Cr5Al (P4/mmm)
functional: r2SCAN
remark: doubtful
mean density of states in a window of roughly ±0.2 eV centred on E_F: 0.129 states/eV per atom
spin polarization around the Fermi energy: -56.82 %
largest local magnetic moment (spin contribution): 2.672 Bohr magnetons

La2 Sr1 (I4/mmm, no. 139)
functional: HSE06
mean density of states in a window of roughly ±0.2 eV centred on E_F: 1.054 states/eV per atom
average electron speed at the Fermi level: 3.346 10⁵ m/s